Simulation summary

Cs₄SnPb₃I₁₂ in Pm, #6 was studied in revPBE (remark: doubtful: it includes the strain energy of another functional's geometry), where its ΔE_mix vs. Pnma CsPbI₃ and Pnma CsSnI₃ equals 0.104 meV per atom.